Cu2CdSiS2Te2 (Fmm2), at 2 GPa by SG4 -> V/N 22.0 Å³ per atom
monoclinic Mo2 Ta1 W1 (C2/m) by AM05 -> V/N 15.8 Å³ per atom